Computed values

Within DFT (r2SCAN), a (112)-oriented surface of monoclinic Mn<sub>2</sub>Au<sub>5</sub> (C2/m) is found to have a surface energy γ of 1.1 J/m².
Within Boltzmann equation in r2SCAN+rVV10, orthorhombic Cd<sub>2</sub>ZnSe<sub>2</sub>S (Cmc2<sub>1</sub>) is found to have a fraction of the phonon thermal conductivity carried by interband tunneling at room temperature (r2SCAN BTE) of 2.00 %, a κ<sub>L</sub> anisotropy (max/min) at room temperature from the r²SCAN phonon BTE of 1.12, a lowest directional κ<sub>L</sub> at room temperature (r2SCAN, phonon BTE) of 4.63 W/(m K), an average relative linewidth ⟨Γ/ω⟩ at room temperature from the r2SCAN phonon Boltzmann equation of 2.12 % and an average lattice thermal conductivity at room temperature from the Boltzmann transport equation with r2SCAN of 4.94 W/(m K).